DFT results

Calculations on the Σ11 (113)[1-10] symmetric tilt grain boundary in diamond-cubic Si with r2SCAN (remark: from thin grains and few k-points, so it can be tenths of an eV off) yield a highest occupied eigenvalue relative to the bulk VBM of -0.08 eV and a lowest empty level referenced to the bulk CBM of 0.12 eV.

With PBEsol, we obtain for the Σ11 (77-1)/(-5-57)[1-10] asymmetric tilt grain boundary in diamond-cubic C (remark: from thin grains and few k-points, so it can be tenths of an eV off; the two grains' band edges are offset, which narrows the gap; a lower structure may exist) a highest occupied eigenvalue relative to the bulk VBM of -0.29 eV and a lowest empty level referenced to the bulk CBM of -0.34 eV.

With PBEsol, we obtain for the (103) twin boundary in monoclinic HfO2 (remark: from thin grains and few k-points, so it can be tenths of an eV off; the two grains' band edges are offset, which narrows the gap; a lower structure may exist; may depend on the cell's size) a highest occupied eigenvalue relative to the bulk VBM of 0.10 eV and a lowest empty level referenced to the bulk CBM of 0.32 eV.

Calculations on the Σ59 (553)[1-10] symmetric tilt grain boundary in rock-salt MgO with PBEsol (remark: from thin grains and few k-points, so it can be tenths of an eV off; the two grains' band edges are offset, which narrows the gap) yield a highest occupied eigenvalue relative to the bulk VBM of 0.67 eV and a lowest empty level referenced to the bulk CBM of -0.87 eV.

Calculations on the twin boundary on the (-203) plane of β-Ga2O3 with r2SCAN (remark: from thin grains and few k-points, so it can be tenths of an eV off; the two grains' band edges are offset, which narrows the gap; may depend on the cell's size) yield a highest occupied eigenvalue relative to the bulk VBM of 0.42 eV and a lowest empty level referenced to the bulk CBM of -0.26 eV.

Calculations on the Σ99 (771)[1-10] symmetric tilt grain boundary in diamond-cubic Ge with r2SCAN (remark: from thin grains and few k-points, so it can be tenths of an eV off; a lower structure may exist; may depend on the cell's size) yield a highest occupied eigenvalue relative to the bulk VBM of -0.05 eV and a lowest empty level referenced to the bulk CBM of -0.38 eV.

With PBEsol, we obtain for the (302)[010] symmetric tilt grain boundary in rutile TiO2 (remark: from thin grains and few k-points, so it can be tenths of an eV off; the two grains' band edges are offset, which narrows the gap; may depend on the cell's size; a lower structure may exist; the boundary is a wide layer) a highest occupied eigenvalue relative to the bulk VBM of -0.14 eV and a lowest empty level referenced to the bulk CBM of 0.10 eV.